Simulation summary

[r²SCAN] In2B2P3As (space group R3m, rhombohedral): density = 4.628 g/cm3, average nearest-neighbor distance ⟨d_NN⟩ = 2.184 Å, unit-cell edge length a = 3.704 Å, unit-cell parameter c = 37.98 Å, average B-site bond length (4 nearest neighbors) = 2.152 Å
[HSE12s] MoNbTi3Si3 (space group P4mm, tetragonal), lattice fixed to that of Ti3NbMoAl3: density of states within about 0.2 eV of the Fermi energy = 0.335 states/eV per atom, spin polarisation near the Fermi level = -9.16 %, largest local spin magnetic moment μ_spin = 0.828 Bohr magnetons
[PBEsol] Al9TiTa2 (space group Fmmm, orthorhombic): density of states within about 0.4 eV of the Fermi energy = 0.270 states/eV per atom, arithmetic mean of the Voigt and Reuss shear moduli = 104.5 GPa, VRH Young's modulus = 247.3 GPa, Hill-averaged Poisson ratio = 0.183, polycrystalline P-wave velocity = 6.818 km s⁻¹, aggregate shear-wave velocity V_S = 4.247 km s⁻¹
[TM] wurtzite BiIn: density of states within about 0.2 eV of the Fermi energy = 0.053 states/eV per atom, structural energy difference relative to the P4/nmm form = 177.6 meV atom⁻¹
[r²SCAN] NbO (space group Pm-3m, cubic), -0.5% uniaxial strain parallel to [111]: unit-cell edge length a = 4.215 Å, density = 7.243 g/cm3, average nearest-neighbor distance ⟨d_NN⟩ = 2.108 Å, shortest Nb–neighbor distance in the first coordination shell = 2.108 Å, maximum first-shell Nb–neighbour separation r_max = 2.108 Å, average Poisson strain = 0.150 %; vs lab value: unstrained NbO (cubic, Pm-3m): a = 4.211 Å, density = 7.3 g/cm³ (theoretical density)
[PBEsol] Mo6Ta (space group R-3m, rhombohedral), ε_biax = -1% in the (0001) plane: cell volume per atom = 15.5 A^3/atom
[r²SCAN] GaPTe2 (space group R-3m): density = 6.044 g/cm3, average nearest-neighbor distance ⟨d_NN⟩ = 2.882 Å, unit-cell edge length a = 4.092 Å, unit-cell parameter c = 20.23 Å, average P-site bond length (6 nearest neighbors) = 2.862 Å
[r²SCAN] SnCd2Cs2Te4 (space group C2/m, monoclinic), -2% uniaxial strain parallel to [100]: frequency of the lowest Γ-point optical mode (negative values denote imaginary frequencies) = 20.67 1/cm, mean electronic dielectric constant ε_∞ = 7.099, long-wavelength refractive index n_∞ averaged over polarisation directions = 2.664
[r²SCANh] WSrBa2O6 (space group R-3, rhombohedral): calculated direct band gap = 4.262 eV
[GLLB-SC] SnSiO4 (space group Cmmm), -4.5% biaxial strain in the (001) plane: calculated band gap = 5.62 eV
[PBEsol] AuGeAs2 (space group C2/m, monoclinic), ε_biax = +1.5% in the (010) plane: maximum first-shell Ge–neighbour separation r_max = 2.818 Å, out-of-plane strain normal to (010) = -1.513 %
[PET-OMAD-S (machine-learned potential)] AlWNb2 (space group Fm-3m, cubic): ΔH_f = -0.06 eV/atom
[r²SCAN] CoP2O6 (space group P-31m), on the lattice of CoAs2O6: frequency of the lowest Γ-point optical mode (negative values denote imaginary frequencies) = 127.0 1/cm
[r²SCAN] PtSrBa (space group I4mm, tetragonal): cell volume per atom = 36.5 A^3/atom
[r²SCAN] AgNa3Br3I (space group Cm, monoclinic): ΔH_f = -1.41 eV/atom
[r²SCAN] Cu2HfSTe2 (space group C2/m) (remark: without LO-TO splitting): highest-frequency Γ mode without LO–TO splitting = 300 1/cm